DFT results

formula & symmetry & case & theory & remark & result \\
\hline
aqueous Si-N bond scission in Si(NH$_{2}$)$_{3}$-NHSiH$_{3}$ (a cluster representing silicon nitride) by H$_{3}$PO$_{4}$ in the presence of H$_{3}$O⁺ & - & associative route in 1 M pre-associated etchant with 3 extra explicit solvent waters & r²SCAN-D4/SMD//B3LYP-D4 & this method missed its lab check; probably overstates the barrier, as another protonated group would leave first; ωB97M-V's Si-N barriers are far below those from measured etch rates & Gibbs free energy barrier at 25 °C (largest rise from the reactants or any preceding minimum) 40.1 kJ/mol; log10 of the pseudo-first-order Eyring rate constant per bond in s⁻¹ at 25 °C and 1 mol/L preassociated etchant 5.8 \\
InGaZnO4 & P2/m & Li on Zn's site, with its cations ordered, in its lowest form at each charge & r2SCAN & not checked against measurements & Ω$_{rel}$ for q = -1 with E$_{F}$ at the valence-band maximum -3.8 Å³; relaxation volume in charge state -1 with the Fermi level at the conduction band minimum -7.0 Å³; strain derivative of the defect formation energy, dE_f/dε, for biaxial tension in the (001) plane, q = -1, E$_{F}$ at the VBM -48 meV/%; dE_f/dε (uniaxial stress ∥ [100], tensile ε > 0, q = -1, E$_{F}$ = E$_{VBM}$) -9 meV/% \\
Ge dangling bond back-bonded to two Ge and one O near the Al$_{2}$O$_{3}$/Ge(001) interface & - & 0.2 Å deep in Ge, interface 2, bottom Ge(001)/Al$_{2}$O$_{3}$ interface & TASK & one site in one model; the same calculation in HSE06 failed its lab check on Si and SiC & Fermi energy relative to the Ge VBM at which charge states +1 and -1 are equally stable 0.17 eV \\
amorphous indium gallium zinc oxide with an atomic ratio of In:Ga:Zn = 3:1:1 & - & Zn atom (neighbours O at 1.88, 1.96 and 1.97 Å; H at 1.68 Å; nearest metal Zn at 2.88 Å; 1.68 Å from the defect) at an O vacancy holding two H (charge 0; as two H on metals; the missing O was bonded to 3 In; nearest metals In at 2.0 Å, In at 2.2 Å, In at 2.5 Å, Zn at 2.6 Å and In at 3.6 Å) & LAK ΔSCF on r²SCAN geometries & not checked against measurements; a learned potential made the glass & Zn 2p XPS binding energy shift vs. the mean over Zn atoms in the defect-free film -0.26 eV \\